Simulation summary

## N2 Si1 Sr1 [P21/c], (010) slab, 10.9 Å slab
HSE06@PBE results
EA: 1.3 eV

## Mo1 Se1 Te1 [P-3m1], sheet, 3-layer stack
HSE06@PBE results
remark: doubtful
EA: 4.1 eV

## Mo1 Nb1 [Cmmm], (100) slab, 9.7 Å slab
optB88-vdW results
density of electronic states g(E) within roughly 0.2 eV on either side of the Fermi level: 1.309 states/eV per atom

## Ag1 Au3 Ir1 Pt1 [P4mm]
DFT-r2SCAN results
remark: doubtful: it includes the strain energy of another functional's geometry
E_f: 0.1 eV atom⁻¹

## Ba3PbTi4O12 [I4mm]
DFT-r2SCAN results
remark: doubtful: it includes the strain energy of another functional's geometry
mixing enthalpy with respect to P4mm PbTiO3 and P4mm BaTiO3: 3.229 meV atom⁻¹

## Al2 P1 Sb1 [P3m1], (11-20) slab, 4.1 Å slab
WC results
remark: doubtful: it includes the strain energy of another functional's geometry
surface energy σ: 0.6 J/m2

## Janus SnSSe [P3m1], sheet, 1 layer
DFT (LDA) results
remark: doubtful
ionization potential: 6.7 eV

## LaYP2O8 [I-4m2], Ge substituting for P (site 1 of 2), 25% Ge
DFT-PBEsol results
remark: doubtful: the moment doesn't fit the electron count, so bands are partly filled on this k-mesh
total spin moment per cell: 0.763 μB
maximum local spin moment: 0.088 μB

## Co1 Ni1 Si4 [P4/mmm], (101) slab, 12.3 Å slab
DFT (LDA) results
density of electronic states g(E) within roughly 0.2 eV on either side of the Fermi level: 0.253 states/eV per atom

## Mo1 Ta1 W2 [C2/c]
PET-OMat-S (machine-learned potential) results
cell volume per atom: 17 Å³ per atom

## S2 Se1 Zn3 [P3m1], Bi_Se (site 1 of 2), on 1 of 8 sublattice sites
DFT-PBE results
energy of substitution: 2.9 eV

## Ru2PAs [Pmc21], (010) surface, 6.5 Å film
vdW-DF-cx results
calculated bandgap: 0.0 eV

## wurtzite AlAs [P63mc], (10-10) slab, 6.9 Å slab
WC results
remark: doubtful: it includes the strain energy of another functional's geometry
surface energy σ: 0.7 J/m2

## BiSbSeTe2 [P2/m], sheet, 3 layers
HSE03 results
ionization potential: 5.1 eV

## CaSi4 [Fmmm]
MACE-MPA-0 (machine-learned potential) results
remark: doubtful
elastic-constant Debye temperature TD: 343.6 K

## CrFe4 [C2/m], (100) surface, 5.7 Å film
PET-OMat-S (machine-learned potential) results
surface energy σ: 2.7 J/m2

## Mo1 S1 Se3 W1 [P3m1], As_Se (site 3 of 3), (0001)-oriented, in-plane biaxial strain of -2%, 1 of 12 sites doped
PBE+D3(BJ) results
energy of substitution: 1.5 eV

## AgAl3 [R-3m], (010) surface, 8.7 Å film
vdW-DF-C09 results
remark: doubtful: it includes the strain energy of another functional's geometry
surface energy σ: 1.3 J/m2

## Ge2 O6 Ti1 [C2], (001) slab, 11.7 Å slab
DFT-PBE results
surface energy σ: 0.4 J/m2

## InGaP2 [P3m1], (11-20) surface, 6.0 Å film
PET-OMat-S (machine-learned potential) results
surface energy σ: 0.6 J/m2

## Li2 Pd4 Sn1 Zn1 [R-3m], neutral Pd_Zn, 32-atom cell, chemical potentials of the pure elements
SevenNet-0 (machine-learned potential) results
formation energy E_f: 1.2 eV

## Ag4 B3 C1 [P-6m2]
DFT-r2SCAN results
cell volume per atom: 13 Å³ per atom

## 1T-HfS2, sheet, 2-layer stack
rev-vdW-DF2 results
cleavage energy Ecl: 0.4 J/m2

## Cd1 O6 Zn5 [P3m1], Cu_Zn (site 1 of 5), on 1 of 15 sublattice sites
PBEsol+U results
total spin moment per cell: 0.998 μB
maximum local spin moment: 0.811 μB

## Cd4 Hg1 Mg1 S6 [Cm]
AM05 results
effective mass of electrons: 0.14 m₀

## PtIn2 [Fm-3m], (111) surface, 7.3 Å film
DFT-PBEsol results
electron work function: 4.1 eV

## HfNbSnS6 [P3m1], neutral S vacancy (site 1 of 6), 36-atom cell, from the pure elements
optB88-vdW results
remark: doubtful: it includes the strain energy of another functional's geometry
formation energy E_f: 1.4 eV

## S2 Te6 Ti3 W1, sheet
revPBE results
magnetic moment per atom: 0.1 μB per atom

## GaAlSb2 [Pm], neutral Ga vacancy (site 1 of 3), 24-atom cell
DFT-r2SCAN results
calculated widest band gap in the vicinity of the Fermi level: 0.475 eV
calculated HOMO-LUMO gap: 0.000 eV

## As1 F2 H8 P1 [Cm]
PBE+D3(BJ) results
effective mass of electrons: 0.61 m₀

## Ge1 Ni2 Si1 [P21]
MACE-MPA-0 (machine-learned potential) results
remark: without LO-TO splitting
highest optical phonon frequency at Γ: 339 cm-1

## C3 Mo1 Ta2 [C2/m]
DFT (LDA) results
calculated bandgap: 0.0 eV